Calculated properties

crystal, symmetry, theory, DOS at EF [per eV per atom]
Sc5Rh6Au, "Immm, orthorhombic", DFT-r2SCAN, 0.33